- w-Al$_{0.67}$Sc$_{0.33}$N:Ga with Ga at 16.7% of cation sites, (0001) film, +2% biaxial strain, Al$_{24}$Sc$_{16}$Ga$_{8}$N$_{48}$ SQS cell, homogeneous polarization switching via the h-BN-like structure: DFT (LDA) (remark: the same calculation in r2SCAN+rVV10 missed its lab check; real films switch at far lower fields) intrinsic coercive field from the path's steepest slope (forward) 13.5 MV/cm, intrinsic coercive field from the path's steepest slope (backward) 13.2 MV/cm